Calculated properties

trigonal LaYO₃ (lanthanum yttrium oxide) [#156], temperature: 300; Boltzmann equation in r2SCAN; r²SCAN-calculated mean κ_ph at room temperature: 4.29 W/m·K; smallest eigenvalue of the κ_L tensor at room temperature (r2SCAN-BTE): 4.15 W/m·K; highest-to-lowest directional ratio of lattice thermal conductivity κ_l at room temperature obtained by solving the BTE with r2SCAN force constants: 1.10; r2SCAN Boltzmann-equation mean phonon linewidth relative to frequency at room temperature: 3.87 %; ratio of coherence conductivity κ_c to total lattice thermal conductivity κ_L at room temperature (BTE with the r2SCAN functional): 7.25 %
orthorhombic Y₃As₂Se [#71]; DFT-r2SCAN; incompressibility: 83 GPa